Calculated properties

formula & symmetry & method & result \\
\hline
As2BaHg2O8 (0001) surface & R-3, No. 148 & DFT-r2SCAN & surface energy γ 0.34 J/m^2 \\
Ga6Se & Cmcm, No. 63 & DFT-r2SCAN & magnetic moment 0.00 Bohr magnetons per atom \\